First-principles data

B3LYP-D4/C-PCM with 12 explicit outer waters run on aqueous-phase [CoI(H2O)5]+, octahedral, quartet finished: average bond distance r(Co–I) = 2.882 Å, mean Co–O(aqua) distance = 2.139 Å, number of H-bonds donated to outer-shell waters = 9, total number of HBs accepted from the outer solvating waters = 5